Computed values

formula & system & functional & remark & nuclear quadrupole coupling constant C_Q of ⁶⁷Zn [MHz] & electric-field-gradient (EFG) asymmetry η \\
\hline
amorphous InGaZnO$_{4}$ generated with a cooling rate of 3 K/ps & Zn atom (neighbours O at 1.97, 2.01, 2.04 and 2.09 Å; H at 1.81 Å; nearest metal Ga at 2.97 Å; 1.81 Å from the defect) at interstitial H (charge -1; as H on metal; nearest metals Zn at 1.8 Å, Zn at 2.0 Å, Ga at 2.0 Å, Ga at 2.8 Å and Zn at 3.1 Å) & LAK on r2SCAN geometries & such values missed their lab check; a learned potential made the glass; usually not the lowest form at this charge; the sign means little, as η is near 1 & 7.1 & 0.97 \\